Crystal  Symmetry  System  Functional  Remark  Result
Hf₂Ba₃O₇  I4/mmm, No. 139  (001) surface, O termination above Ba  r2SCAN  -  surface energy γ 0.6 J/m²
C7H7ClCoN2O4  C2/c  -  r²SCAN+rVV10  -  formation enthalpy -0.5 eV/atom
Sc₅Te₂  Cmcm, No. 63  (110) surface, Sc termination above Sc, Sc and Sc and, on the other side, Te termination above Sc, Sc and Te  r2SCAN  -  average surface formation energy 0.91 J/m²; mean direction-averaged surface stress (tensile positive) 1.9 N/m
gallium(III) nitride  -  diffusion of interstitial Cu, wurtzite, q = +1  RPA+ on HSE06's orbitals  this method missed its lab check  energy barrier for diffusion within the (0 0 1) plane 0.80 eV
CdₓMg₁₋ₓSe (x = 0.743)  F4̄3m, No. 216  substitutionally disordered alloy  r²SCAN+rVV10  -  alloy formation energy relative to the end members 1.6 meV/atom; solid-solution interaction parameter W 0.016 eV per shared site; crystal density 5.05 g/cm3; departure of the cell volume from Vegard's law (positive if larger) -0.1 %
HgCu₂SiTe₃S  Cm, No. 8  Hᵢ center  r²SCAN+rVV10 with HSE06 band edges  -  (+/-) CTL above the VBM 0.45 eV; (+/-) CTL below the CBM 0.34 eV
HZO  P2₁, No. 4  Na_Zr center  r²SCAN with HSE06 band edges  -  PL FWHM (300 K, electron capture, initial charge -2) 0.69 eV
rubidium hexafluorotitanate  P6₃mc, No. 186  Vac_Rb⁰ center, 2b site (1/3, 2/3, 0.23), Rb-rich conditions  r2SCAN  -  formation energy before relaxation 8.05 eV; change in total magnetic moment 1 μ_B